Li₂B (space group Cmcm); r²SCAN; G: 28 GPa; tensile modulus: 68 GPa
Li4BaMg2 (space group Cmmm); r²SCAN+rVV10; G: 6 GPa; tensile modulus: 15 GPa